formula & space group & case & functional & remark & result \\
\hline
a-SiO$_2$ with 4.1 surface OH sites per nm² & - & etch step (*O)3SiF + CF2(g) → (*O)2SiF-CF2-*O (CF2 inserting into the Si-O back bond), at a site with one Si that starts bonded to F at 1.56, O at 1.61, O at 1.62 and O at 1.63 Å, whose 1.61 Å bond breaks, 1.45 nm² cell & transition-state theory on HSE06-D3(BJ)//r²SCAN+rVV10 with a CCSD(T) cluster correction & r2SCAN+rVV10 missed its lab check on barriers; one patch of a glass that a learned potential made; one site of one small amorphous model; the surface is metastable, as it has a lower form & log10 reaction rate (s⁻¹ per free site, from gas, 1 Torr, 25 °C) -9.9; log10 reaction rate (s⁻¹ per free site, from gas, 1 Torr, 250 °C) -5.4; log10 reaction rate (s⁻¹ per free site, from gas, 1 Torr, 600 °C) -2.9; decadic logarithm of the barrier-crossing rate constant in s⁻¹ from the adsorbed state at 25 °C -4.6; decadic logarithm of the barrier-crossing rate constant in s⁻¹ from the adsorbed state at 250 °C 2.0; decadic logarithm of the barrier-crossing rate constant in s⁻¹ from the adsorbed state at 600 °C 5.5 \\
pristine TiN (100) facet & - & C atom (in C4F6; bonded to F and 2 C; one of 2 alike) of reacted octafluorocyclobutane (split into C4F6 (on Ti) and 2 × F (on Ti)), coverage 0.86 per nm² & RPBE ΔSCF on r²SCAN+rVV10 geometries & not checked against measurements; other products may be lower; a charge-transfer final state, so the main line may lie higher & core-level C 1s binding-energy shift (relative to C bonded to 2 F and 2 C in gaseous C4F8, after adding the adsorbate-free surface's work function) -6.44 eV \\
gas-phase dissociation Ir(CO)(PMe3)⁺ → Ir(PMe3) + CO⁺ & - & - & ωB97M-V//ωB97X-D3(BJ) & not checked against measurements; includes a large, rough spin-orbit shift & D(0 K) 9.65 eV \\
WSi$_2$ (tungsten disilicide) & I4/mmm, no. 139 & γ-line for a rigid shift of 1/2[1$\bar{1}$1] on the (110) plane, between atomic planes 2.27 Å apart & RPBE on r²SCAN geometries & not checked against measurements & unstable stacking fault energy γ$_{usf}$ with relaxation only normal to the slip plane 2203 mJ/m² \\